DFT results

r2SCAN+rVV10 gives the reaction N-H* + AlMe3 → N-AlMe2* + CH4 (first ligand exchange) on α-cristobalite SiO2(101) with 4.9 NH2 per nm² (1.63 nm² cell) (remark: the surface is metastable, as it has a lower form) a H-C distance at the transition state (a bond that the reaction forms) of 1.46 Å, a Al-N distance at the transition state (a bond that the reaction forms) of 1.93 Å, a N-H distance at the transition state (a bond that the reaction breaks) of 1.32 Å, a Al-C distance at the transition state (a bond that the reaction breaks) of 2.16 Å and a lower bound on the transition state's imaginary frequency of 1285 cm-1.